solid Fe2(CO)6(Se2), molecular crystal, space group P-1, 2 formula units per primitive cell; PBE0-D4//rev-vdW-DF2 (remark: the same calculation in rev-vdW-DF2 missed its lab check on differences between like compounds); ΔE_sub (static, no vibrations) 94.6 kJ mol⁻¹; enthalpy of sublimation at 298 K 90.0 kJ mol⁻¹; change in D4 dispersion energy on sublimation (static, gas minus crystal) 107.1 kJ mol⁻¹
wurtzite AlN [P63mc], Mg on Al's site next to O on N's site, charge +1, spin 1/2, about Cs symmetry, nucleus: Al with 4 N at 1.89 Å, 2.89 Å from the atom with the most spin; DD-PBE0 on HSE06 geometries; ²⁷Al quadrupolar coupling constant 0.95 MHz; net unpaired spin inside the atomic Voronoi polyhedron -0.005 electrons
a bilayer of GaSe-type GaInS2 (S-Ga-In-S from the bottom) on HfSe2 in AbC AbbA stacking, sites lettered from the bottom, anions in capitals, strained to a common lattice; r2SCAN+rVV10 (remark: not checked against measurements); E_VBM(Γ) − E_vac (top side) -6.226 eV; fraction of the VBM probability density in layer 1 from the bottom 100 %; fraction of the VBM probability density in layer 2 from the bottom 0.00 %; M-point conduction-band minimum (CBM) measured from the upper-surface vacuum level -5.374 eV; layer-resolved CBM weight (layer 1, numbered bottom to top) 98 %; layer-resolved CBM weight (layer 2, numbered bottom to top) 2 %
interstitial H near the interface of HfO2 on GaN(0001), 4.6 Å into the amorphous HfO2 from interface 2, the N face, (000-1), of GaN against HfO2, bonded to 1 O at charge +1, bonded to 3 Hf at charge -1; TASK (remark: one site in one model; a metastable level in HSE06; the H stays a proton, with its electrons on the stack's own atoms; not converged with the cell's size; the same calculation in HSE06 missed its lab check); E_t − E_v (0/-1), GaN 1.21 eV
α-cristobalite SiO2(101) with 4.9 single silanols per nm², band of the O-H stretch of weakly hydrogen-bonded OH bonded to Si (the higher in wavenumber of 2 such; 2 modes per cell) at the reacting site before the step Mo(CO)6 → Mo(CO)5* + CO, 1.6 nm² cell; rev-vdW-DF2 (remark: such values missed their lab check in r2SCAN+rVV10); intensity-weighted band centre (harmonic) 3621 cm-1
dissociation of adsorbed AlH(CH3)2 into adsorbed Al(CH3)2 and H on the Cl-covered, Al-terminated Al3Ti(110) surface (10.0 Cl nm⁻²), 1.4 nm² cell; r2SCAN+rVV10//rev-vdW-DF2 (remark: the same calculation in rev-vdW-DF2 missed its lab check on clean surfaces' barriers; the layer has a lower arrangement that the search missed; the barrier may be far too high, as the path may not begin at the reactant's lowest pose; the saddle has no imaginary mode on a rigid slab; the surface itself rearranges; may include a further rebuilding of the surface; any barrier to entering the layer is left out); apparent activation barrier, referenced to the gas-phase reactant -0.84 eV
the aqueous oxidation of the Si-H bond of SiH(SiH3)2-H (a cluster model of silicon) by H2O2, no further explicit waters, etchant at 1 mol/L, one-step oxidation; r2SCAN-D4/SMD//B3LYP-D4 (remark: this method missed its lab check; another saddle is lower in this method); ΔG‡ at 25 °C (maximum rise in G from the reactants or any prior minimum) 149.8 kJ mol⁻¹; decadic logarithm of the Eyring–Polanyi rate per bond in s⁻¹ at 25 °C with etchant at 1 mol dm⁻³ -13.4
fluorinated α-Al2O3(0001), with 15.3 F per nm², ligand transfer F* + SiCl4 → Cl* + SiFCl3, which hands Cl to a top Al atom (originally bonded to 3 O and 3 F; already with 2 Cl in place of as many F), 1.37 nm² cell; ωB97M-V//r2SCAN+rVV10 (remark: not checked against measurements); adsorption energy E_ads prior to reaction, with negative values for exothermic adsorption -0.38 eV
platinum dialuminide [Fm-3m], antisite disorder, long-range order parameter 0.00, where 1 is ordered and 0 random, atoms at rest, averaged over directions; r2SCAN + Kubo-Greenwood on PBEsol geometries (remark: not checked against measurements; the lattice partly rebuilt itself on relaxing; a cell changed shape, which a film might not allow); electrical resistivity in the T → 0 limit 155 μΩ·cm
heavily tellurium-doped AlN (P63mc, 6.25% of the nitrogen replaced, 3.0×10²¹ dopant atoms/cm³), periodic array of neutral dopants, at the undoped r2SCAN lattice, no spin-orbit coupling; DFT (r2SCAN) (remark: not checked against measurements; the structure may be peculiar to so small a cell); calculated minimum filled-to-empty band gap E_gap of the doped material across the Brillouin-zone sampling points 1.194 eV
amorphous phase of In-Ga-Zn-O with 5:1:6 cation stoichiometry, Zn atom (bonded to 5 O; 3.32 Å from the defect) at interstitial H (charge -1; as H on metal; nearest metals Zn at 1.7 Å, In at 1.9 Å, Zn at 2.2 Å, Zn at 3.3 Å and Zn at 3.3 Å); DFT (r2SCAN) (remark: such values missed their lab check; a learned potential made the glass; usually not the lowest form at this charge); ⁶⁷Zn quadrupolar coupling constant C_Q -25.0 MHz; electric-field-gradient (EFG) asymmetry η 0.55
amorphous indium-gallium oxide (1:2 In:Ga), In atom (bonded to 6 O at 2.09 to 2.26 Å), defect-free, quenched sample 6; r2SCAN with semicore states (remark: such values missed their lab check, which had only other elements; a learned potential made the glass); ¹¹⁵In quadrupole coupling C_Q (eQV_zz/h) 170 MHz
GaAlSb2 [P-4m2], Sr on Al's site, an ordered alloy; r2SCAN+rVV10; Bader charge on Sr for defect charge state q = 0 1.39 e; Bader charge on Sr for defect charge state q = -1 1.39 e
substitutional Cr on the Mo site of freestanding single-layer Janus MoSSe (2H phase); hybrid DFT (HSE06) (remark: such sites, shapes and spins missed their lab check); nearest-neighbor Cr–S distance in charge state +1 2.33 angstrom; net atomic charge of Cr from Bader analysis, charge state +1 1.16 e; nearest-neighbor Cr–S distance in charge state 0 2.34 angstrom; net atomic charge of Cr from Bader analysis, charge state 0 1.15 e; nearest-neighbor Cr–S distance in charge state -1 2.31 angstrom; net atomic charge of Cr from Bader analysis, charge state -1 1.18 e
polar orthorhombic (Pca21) HfO2 with Y on 6.25% of the cation sites and Mo on 3.12% of the cation sites, stress-free, one quasi-random Hf29Y2MoO64 cell; hybrid DFT (HSE06) (remark: not checked against measurements); Hill bulk modulus, B_H 194 GPa; Hill-averaged shear modulus 109 GPa
Si(100)-(2×1), with one NH2 and one H on each dimer, and every NH2 on the same side of the row, C atom (bonded to 2 H, C and Ga; one of 3 alike) of intact adsorbed GaEt3, coverage 0.85 per nm²; PBEsol ΔSCF on r2SCAN+rVV10 geometries (remark: its lab check passed, but had no case like this); BE(C 1s) relative to E_vac of the surface prior to adsorption (single-line experimental calibration) 287.53 eV